Calculated properties

CsCl3 (R-3m) by DFT-r2SCAN => V/N 32.3 Å³ per atom
Mn2SbBr (R-3m) by r2SCAN+rVV10 => highest magnetic moment on any atom 4.30 μB, net magnetization 0.00 T, energy of the lowest non-ferromagnetic order relative to the ferromagnetic state -92 meV per magnetic atom
post-perovskite CaTiO3 (Cmcm), spin polarisation off by DFT-r2SCAN => calculated Eg^dir 2.65 eV; vs measured: CaTiO3 (orthorhombic perovskite, Pnma): smallest direct gap = 3.5 eV (Gamma-Gamma, approximate)
Nb3ReOs2 (P-3m1), spin polarisation off by DFT-r2SCAN => ΔHf -0.25 eV/atom
Ba2ZnSe3 (Pnma) by r2SCAN+rVV10 => ΔHf -1.89 eV/atom
ThBeGa2Si (I4mm) by DFT-r2SCAN => ΔHf -0.33 eV/atom
Na2BiSbS4 (Ccc2) by DFT-r2SCAN => largest principal effective mass of holes 0.84 m_0, hole DOS mass 0.46 m_0, energy separation to the next band at the valence band maximum 0.83 eV, closest approach in energy of the top valence band to the next lower band around the VBM 0.71 eV, max(⟨me*⟩, ⟨mh*⟩) 0.57 m_0
CaLu2Te4 (P2/m) by DFT-HSE06 => calculated Eg^dir 1.22 eV
Na3La3Sn2S8 (R3m) by DFT-r2SCAN => density 3.96 g/cm³, E_hull (compound itself excluded from the hull) 10 meV per atom, cohesive energy per atom 4.53 eV/atom
ScTiTaO6 (Pc) by DFT-r2SCAN => V/N 11.2 Å³ per atom
CaY2Ge (R-3m) by DFT-r2SCAN => density 3.43 g/cm³, E_hull (compound itself excluded from the hull) 241 meV per atom, cohesive energy per atom 3.93 eV/atom, N(EF) 0.82 per eV per atom
HgSn7 (P6/mmm) by PBEsol with the coupling to phonons => electronic specific heat coefficient γ 16.30 mJ/(mol K²)
Re2AlSi (P4/mmm) by DFT-r2SCAN => net magnetic moment μ 0.00 μB per atom
Zn4Se2I3Br (Pmm2) by HSE06+D3 => net magnetic moment μ 0.00 μB per atom
Bi2In2Te3Se2 (R-3m) by r2SCAN+rVV10 => net magnetic moment μ 0.00 μB per atom
Li2MgTiO4 (C2) by DFT-r2SCAN => V/N 8.9 Å³ per atom
Cs2BiInBr6 (R-3) by DFT-HSE06 => calculated energy gap 1.25 eV
YOBr3 (P21) by r2SCAN+rVV10 with independent particles and HSE06's gap, at 589 nm => birefringence at 589 nm (if below the direct band gap) 0.889, refractive index n at 589 nm (below the direct band gap) 2.31
MgAl2SiAs4 (I-4) by r2SCAN+rVV10 (remark: without LO-TO splitting) => ω_max(Γ) 408 1/cm
CoSi (P6/mmm) by DFT-r2SCAN => net magnetic moment μ 0.00 μB per atom
Sr2Mg3Hg (R-3m) by r2SCAN, for the best-conducting or the mean polarisation => lowest plasmon energy for the most conductive or the average polarisation 9.81 eV
CaAu4Cd2 (I4/mmm) by DFT-r2SCAN => net magnetic moment μ 0.00 μB per atom
Hg3Sb2O2F8 (P-1) by DFT-HSE06 => calculated Eg^dir 1.85 eV
NaAuO2 (C2/m) by HSE06, of the electrons alone, at long wavelengths => birefringence magnitude 0.787, refractive index (RI) 2.011